Computed values

1. NaClO<sub>4</sub>·H<sub>2</sub>O (C2/c): an optimally tuned hybrid (PBE-based) computed difference between the minimum direct gap and the fundamental gap with the optimally tuned hybrid functional 0.00 eV, tuned short-range Fock exchange fraction α 47.0 %, second central moment of the Wannier function used in the tuning procedure 2.58 Å²